Formula & Space group & Theory & Result \\
\hline
orthorhombic Ta6Nb5Pt & Immm & r²SCAN & field gradient Vzz (Pt) 1.65 ×10²¹ V/m²; field gradient's asymmetry (Pt) 0.12 \\
triclinic Li2AgOsCl8 & P-1 & r²SCAN+rVV10 & field gradient Vzz (Ag) -5.87 ×10²¹ V/m²; field gradient's asymmetry (Ag) 0.52 \\
Fr3IrF6 & C2/m & r²SCAN & field gradient Vzz (Ir) -0.70 ×10²¹ V/m²; field gradient's asymmetry (Ir) 0.31; quadrupole coupling size (Ir) 13.7 MHz; highest NQR line (Ir) 6.97 MHz \\
monoclinic V2FePt2 & C2/m & r²SCAN & field gradient Vzz (Pt) 2.91 ×10²¹ V/m²; field gradient's asymmetry (Pt) 0.82 \\
Zr5Ru4Au & P4/mmm & r²SCAN & field gradient Vzz (Au) 2.24 ×10²¹ V/m²; field gradient's asymmetry (Au) 0.00; quadrupole coupling size (Au) 29.6 MHz; highest NQR line (Au) 14.8 MHz \\
cubic ZrIr2 & Fd-3m & r²SCAN & field gradient Vzz (Ir) -21.4 ×10²¹ V/m²; field gradient's asymmetry (Ir) 0.00; quadrupole coupling size (Ir) 422 MHz; highest NQR line (Ir) 211 MHz \\
tetragonal Sr2CoAuN & P4/mmm & r²SCAN & field gradient Vzz (Co) 1.49 ×10²¹ V/m² \\
rhombohedral Ba6RhS & R-3 & r²SCAN & field gradient Vzz (S) -0.07 ×10²¹ V/m²; field gradient's asymmetry (S) 0.00; quadrupole coupling size (S) 0.111 MHz; highest NQR line (S) 0.056 MHz \\
monoclinic BaPdAuBi2 & P21/m & r²SCAN+rVV10 & field gradient Vzz (Au) -6.58 ×10²¹ V/m²; field gradient's asymmetry (Au) 0.27; quadrupole coupling size (Au) 87.0 MHz; highest NQR line (Au) 44.0 MHz \\
tetragonal Ca5Ir2Bi & I4/mcm & r²SCAN & field gradient Vzz (Ir) 6.18 ×10²¹ V/m²; field gradient's asymmetry (Ir) 0.73; quadrupole coupling size (Ir) 122 MHz; highest NQR line (Ir) 66.1 MHz \\
ZrRhAu2 & I4/mmm & r²SCAN & field gradient Vzz (Zr) -0.36 ×10²¹ V/m²; quadrupole coupling size (Zr) 1.52 MHz; highest NQR line (Zr) 0.455 MHz \\
orthorhombic Na2CuIrF7 & Imma & r²SCAN & field gradient Vzz (Ir) -6.97 ×10²¹ V/m²; field gradient's asymmetry (Ir) 0.52 \\
tetragonal MoFeIr2 & I4/mmm & r²SCAN & field gradient Vzz (Ir) 4.47 ×10²¹ V/m²; field gradient's asymmetry (Ir) 0.00; quadrupole coupling size (Ir) 88.2 MHz; highest NQR line (Ir) 44.1 MHz \\
Sr6CuZn & Amm2 & r²SCAN & field gradient Vzz (Cu) -3.15 ×10²¹ V/m²; field gradient's asymmetry (Cu) 0.88; quadrupole coupling size (Cu) 16.8 MHz; highest NQR line (Cu) 9.40 MHz; field gradient Vzz (Zn) -4.66 ×10²¹ V/m²; field gradient's asymmetry (Zn) 0.62 \\
tetragonal Sc4Ag3Au & P4/mmm & r²SCAN & field gradient Vzz (Au) -5.82 ×10²¹ V/m²; field gradient's asymmetry (Au) 0.00; quadrupole coupling size (Au) 77.0 MHz; highest NQR line (Au) 38.5 MHz \\
monoclinic Ba2Au2Bi3 & C2/m & r²SCAN+rVV10 & field gradient Vzz (Au) 5.64 ×10²¹ V/m²; field gradient's asymmetry (Au) 0.09 \\